DFT results

At the ωB97M-V/C-PCM//B3LYP-D4 level, the aqueous cleavage of the Si-N bond of Si(NH2)-NH at a corner of the cage Si4(NH)6, whose other corners bear H (a cluster model of silicon nitride) by F⁻ (3 further explicit waters, etchant at 1 mol/L, associative path) (remark: this method missed its lab check; ωB97M-V's Si-N barriers are far below those from measured etch rates) shows a Gibbs energy barrier at 25 °C (largest rise from the reactants or any minimum reached first) of 59.3 kJ/mol and a log10 of the Eyring rate per bond in s⁻¹ (25 °C, 1 mol/L of etchant) of 2.4.

At the r²SCAN-D4/SMD//B3LYP-D4 level, the aqueous cleavage of the Si-N bond of Si(NH2)F2-N(SiH3)2 (a cluster model of silicon nitride) by acid hydrolysis with H3O⁺ (3 further explicit waters, etchant at 1 mol/L, associative path) (remark: this method missed its lab check; ωB97M-V's Si-N barriers are far below those from measured etch rates) shows a Gibbs energy barrier at 25 °C (largest rise from the reactants or any minimum reached first) of 37.1 kJ/mol and a log10 of the Eyring rate per bond in s⁻¹ (25 °C, 1 mol/L of etchant) of 6.3.